Simulation summary

- Br₄CaLi₂ (C2/m, #12): PET-OMat-S (machine-learned potential) volume 30.1 Å³/atom
- ScZnIn2 (P4/mmm): r²SCAN volume 20.2 Å³/atom